Calculated properties

Calculations on TiHf3O8 (R-3m) with AM05 (remark: doubtful: it includes the strain energy of another functional's geometry) yield a formation energy per atom of -3.37 eV/atom.
Calculations on SnBi2Cu2O4SeS (Cmcm) with r²SCAN+rVV10 (remark: doubtful: it includes the strain energy of another functional's geometry) yield a formation energy per atom of -1.06 eV/atom.